amorphous InGaZnO4 cooled from the melt at 3 K/ps, O atom (bonded to 2 In, 1 Ga and 1 Zn; 3.77 Å from the defect) at an O vacancy holding two H (charge 0; as two H on metals; the missing O was bonded to 1 In, 1 Ga and 2 Zn; nearest metals Ga at 1.9 Å, Zn at 2.2 Å, In at 2.4 Å, Zn at 2.5 Å and Ga at 3.5 Å) / LAK on r²SCAN geometries (remark: such values missed their lab check; a learned potential made the glass) / ¹⁷O C_Q: -2.48 MHz